1. an O vacancy with added H near the interface of amorphous SiO2 on amorphous InGaZnO4 (model 2), 3.2 Å into the amorphous InGaZnO4 from interface 1: TASK (remark: one site in one model; a metastable level in HSE06; the glass itself may hold the carrier; the passivant doesn't stay bonded at the defect; includes a wider rearrangement of the stack; the same calculation in HSE06 missed its lab check) (+2/+1) charge transition level above the VBM of amorphous InGaZnO4 0.46 eV
2. O vacancy whose neighbors include 2 N in place of 2 O, near the interface of a-Al2O3 on a-InGaZnO4, a-Al2O3 side of interface 1, d = 1.2 Å: HSE (remark: one site in one model; a metastable level; includes a wider rearrangement of the stack; an unsure charge correction; this method missed its lab check) (+2/+1) charge transition level above the VBM of amorphous InGaZnO4 1.48 eV
3. interstitial O near the interface of amorphous HfO2 on amorphous InGaZnO4, 0.5 Å into the amorphous HfO2 from interface 1, bonded to 1 Hf + 1 O + 1 Zn at charge 0, bonded to 1 Hf + 1 In + 1 Zn at charge -2: r²SCAN (remark: one site in one model; includes a wider rearrangement of the stack; not converged with the cell's size; its depth differs with its charge; the same calculation in HSE06 missed its lab check) (0/-2) charge transition level above the VBM of amorphous InGaZnO4 1.14 eV